Computed values

* gallium sesquioxide (Cmc21): r2SCAN, for one domain at 0 K size of the longitudinal piezoelectric coefficient d along c 2.3 pC/N
* potassium iodate (R3c): r2SCAN, for one domain at 0 K size of the longitudinal piezoelectric coefficient d along c 72.9 pC/N
* SrGaAsTe (Cmc21): r2SCAN, for one domain at 0 K size of the longitudinal piezoelectric coefficient d along c 15.3 pC/N
* LiHoMgWN4 (Pc): r2SCAN, for one domain at 0 K size of the longitudinal piezoelectric coefficient d along c 153.2 pC/N